DFT results

Formula & Case & Functional & Remark & Ta-C separation at the saddle point for the dissociating bond [angstrom] & Magnitude of the imaginary frequency at the transition state in the rigid-slab approximation [cm⁻¹] & Q$_{ads}$^TS (Bader, net) [e] & Zero-point energy contribution to the forward activation barrier [eV] \\
\hline
reaction Ta(Cp)* → Ta* + (Cp)* on Si-terminated TaSi2(10-12) precovered with 15.7 Si per nm² & 1.53 nm² cell & rev-vdW-DF2 & the layer has a lower arrangement that the search missed; the layer is metastable; DFT didn't follow the whole path & 2.55 & 148 & 0.45 & -0.10 \\